Computed values

Compound, Space group, System, Theory, Remark, Result
an intermediate of the gas-phase oxidative addition RhCl(CO) + SiHCl3 → RhH(SiCl3)Cl(CO), -, "triplet, with both the old and the new bonds", ωB97M-V//ωB97X-D3(BJ), not checked against measurements, relative enthalpy ΔH at 298 K (isolated reactants taken as zero) -31.6 kJ mol⁻¹
H:3C-SiC(001) (2×1 reconstruction), -, "reaction SiHCl(g) + H* → SiH2Cl* (insertion in a surface bond) at a surface Si atom, 1.52 nm² simulation cell", HSE06-D3(BJ)//r²SCAN+rVV10, not checked against measurements, binding energy before reaction (negative if bound) -0.95 eV; ΔE_rxn from the separated reactants to the product -2.35 eV
SiF₄ adsorbate on Si-terminated Mo₃Si(110) bearing 14.8 F atoms nm⁻², -, periodic surface cell of 1.35 square nanometres, optB88-vdW//rev-vdW-DF2, the same calculation in rev-vdW-DF2 missed its lab check on clean surfaces; the surface itself rearranges; the layer rearranges into a lower form than its reference; may include a further rebuilding of the surface, ΔE_ads (negative for stable adsorption) -0.33 eV; ΔE_ads relative to the clean surface (positive = weaker adsorption) -0.04 eV
bare GaN(10-10), -, "C atom (in CH3Ga; bonded to 3 H and Ga) of reacted GaMe3 (split into CH3Ga (on Ga and N) and 2 × CH3 (on Ga)), coverage 1.01 per nm²", HSE06 ΔSCF on r²SCAN+rVV10 geometries, not checked against measurements; other products may be lower, C 1s CLS (ref.: C bonded to 3 H and Ga in GaMe3 gas) 0.18 eV
NiSi₂, Fm3̄m, P on Si's site near Si on Ni's site, RPBE, not checked against measurements; the real crystal may never be dilute in its defects, formation-energy difference from P_Ni -0.13 eV
bare zinc-blende ZnS(110), -, "C atom (bonded to 3 H and C) of intact adsorbed EtOH, surface coverage 0.82 nm⁻²", r²SCAN+rVV10, -, d(C–H) 1.09 Å; bond length d(C-C) 1.51 Å; height above the topmost non-hydrogen atom of the adsorbate-free surface 3.3 Å
rhombohedral LaAlO₃, R3̄c, "interstitial chromium, minimum-energy geometry along the jump path", HSE06, "rough, as the host's stress is far from linear; a rival form or path lies close; the supercell may bias an open shell's anisotropy; not checked against measurements", "lowest of the three principal elastic dipole components, charge +2, Fermi level pinned to the VBM (positive = lattice dilation) 14.9 eV; elastic dipole tensor, middle principal component, q = +2, EF at VBM, positive if the defect expands the lattice 18.9 eV; most positive principal value of the elastic dipole tensor for charge state +2, Fermi level pinned at the VBM (positive for an expansive defect) 35.9 eV"
amorphous InGaZnO4 (cooled at 270 K/ps), -, "O atom (neighbours Zn at 1.93 Å (which has 4 O), Zn at 1.94 Å (3 O), Zn at 1.98 Å (4 O), In at 2.34 Å (6 O)), defect-free, quenched sample 6, 1 eV broadening, energy scale calibrated to ZnO's measured peak", LAK with a full core hole on r²SCAN geometries, such values missed their lab check; a learned potential made the glass, energy of the 5th of 5 peaks in the oxygen K-edge X-ray absorption spectrum 546.3 eV
a-SiO₂ terminated by OH at an areal density of 4.1 nm⁻², -, "band of the O-H stretch of OH bonded to Si (one mode per cell) at the reacting site after the step (O)2Hf(NEtMe)2* + H2O → (O)2Hf(NEtMe)(OH)* + HNEtMe (earlier: Hf(NEtMe)4 binds at O-H and loses NEtMe as HNEtMe, then the grafted group loses NEtMe as HNEtMe to another O-H), slab model with a cell area of 1.5 nm²", rev-vdW-DF2, "such values missed their lab check in r2SCAN+rVV10; one small patch, and a learned potential made the glass; the product may have lower forms", wave number (harmonic) 3684 cm-1
extra O atom at an interstitial site near the amorphous HfO₂/amorphous In₂O₃ interface, -, "on the amorphous HfO₂ side of interface 2 at 3.4 Å, 3 Hf + 1 O neighbours in the 0 state and 3 Hf in the -2 state, Fermi level at the valence-band maximum of amorphous In₂O₃, isolated O₂ molecules as reservoir", HSE06, one site in one model; its depth differs with its charge; not checked against measurements, defect formation energy E_f for q = -2 5.76 eV
α-Al₂O₃, R3̄c, "lanthanum substitutional on aluminum adjacent to interstitial copper, charge state +3, total spin 1, approximate point group C1", DD-PBE0 on HSE06 geometries, -, N↑ − N↓ summed over all Al atoms -0.01 electrons; N↑ − N↓ summed over all Cu atoms 1.04 electrons; N↑ − N↓ summed over all La atoms 0.00 electrons; N↑ − N↓ summed over all O atoms 0.97 electrons
V_O near the a-Al₂O₃/a-SiO₂ interface, -, "depth in a-SiO₂ = 0.5 Å, relative to interface 1", HISS, one site in one model; includes a wider rearrangement of the stack; the same calculation in HSE06 missed its lab check, "Et − Ev (+2/0), a-Al₂O₃ 3.17 eV"
hexagonal La₂O₃, P3̄m1, "nickel substitutional on lanthanum, charge -1, spin 1, about C3v symmetry, nucleus: Ni with 4 O at 2.00 to 2.03 Å, part of the defect and with the most spin", HSE06, "transition-metal guests' couplings missed their lab check; the orbital term is left out, and may be large", ⁶¹Ni anisotropic hyperfine coupling (A∥ − A_iso)/2 1.04 MHz
"Ru(0001) with 0.25 ML of O in hcp hollows, (2×2)", -, "band of the symmetric Ru-O stretch of O bonded to three Ru (4 modes per cell), slab model with a cell area of 1.0 nm²", r²SCAN+rVV10, -, "avg. bond length (stretching bonds) 2.004 Å; k∥ (Cartesian, interatomic, along the bond) 8.8 eV/Å²"
Ni2Al3, P-3m1, "D513 structure, in shear on (10-11) along [-12-10], other stresses relaxed", r2SCAN, "the indices depend on the axes' setting, which may be turned 180° about c from the usual one", "lowest phonon frequency at 24.5% shear strain (small-supercell wavevectors, translational modes excluded, negative if imaginary) 1.89 THz"
"isolated Sr atom on defective free-standing ML 1T-HfSe₂ (one V_Se, upper Se sublayer)", -, adsorption site on approach from below, r²SCAN+rVV10, this method missed its lab check, height relative to the layer mid-plane (negative below) -3.30 Å